First-principles data

crystal  symmetry  functional  result
SrCa2Pd9  R-3m  r²SCAN  C11 172 GPa; C12 87.5 GPa; C13 78.0 GPa; C33 184 GPa; C44 36.4 GPa; C14 8.0 GPa
Sr2Cu3  P-3m1  r2SCAN+rVV10  C11 87.3 GPa; C12 39.4 GPa; C13 9.5 GPa; C33 53.3 GPa; C44 8.1 GPa; C14 -1.3 GPa
SrCu2S2  Pnma  r²SCAN  C44 28.8 GPa; C55 39.3 GPa; C66 36.0 GPa
L12 VCo3  -  r²SCAN  C11 296 GPa; C12 187 GPa; C44 187 GPa
CaCo2(P2O7)2  P1  r2SCAN+U  C45 -4.3 GPa; C46 6.0 GPa; C56 -1.5 GPa
Ca3RhIn3Ge2  P-62m  r²SCAN  C11 108 GPa; C12 42.3 GPa; C13 44.3 GPa; C33 108 GPa; C44 51.7 GPa
As8Se3  R-3m  r2SCAN+rVV10  C11 126 GPa; C12 40.3 GPa; C13 28.2 GPa; C33 28.2 GPa; C44 24.6 GPa; C14 -14.6 GPa
K2ZnCr4O14·2H2O  P-1  r²SCAN  C44 14.0 GPa; C55 13.7 GPa; C66 20.2 GPa; C14 3.1 GPa; C15 4.1 GPa; C16 0.1 GPa